Computed values

CGe2Sn (R3m), at 6 GPa by r2SCAN+SOC → volume 18.3 Å³/atom